amorphous InGaZnO4 (cooled at 270 K/ps), Zn atom (neighbours O at 1.85, 1.85 and 2.13 Å; nearest metal In at 3.23 Å; 1.99 Å from the defect) at an O vacancy (charge +2; the missing O was bonded to 2 In and 1 Zn; nearest metals Zn at 2.0 Å, In at 2.0 Å, In at 2.6 Å, Ga at 3.1 Å and Ga at 3.2 Å) by LAK ΔSCF on r2SCAN geometries (remark: not checked against measurements; a learned potential made the glass; without the cell's charged background, about 0.2 eV higher per unit of positive charge) => Zn 2p XPS binding energy shift vs. the mean over Zn atoms in the defect-free film 0.63 eV